## orthorhombic Ti2MoNbSi4 [Pmm2, No. 25]
PBEsol results
volume: 15 Å³/atom

## orthorhombic NbPb2ScO6 [Pmm2, No. 25], uniaxially strained by +1.6% along [010]
r2SCAN results
volume: 14 Å³/atom

## monoclinic Zn3MgS4 [Pm, No. 6]
MACE-MPA-0 (machine-learned potential) results
volume: 21 Å³/atom

## cubic ZnMg3S4 [Pm-3m, No. 221], -2.25% (001) biaxial strain
PBE results
volume: 17 Å³/atom